Simulation summary

ZrNbNiSi₂ in #12; r²SCAN; lightness (L*) 75; a* coordinate in CIELAB color space 0.00; colour coordinate b* 4; C* value in CIELAB color space 4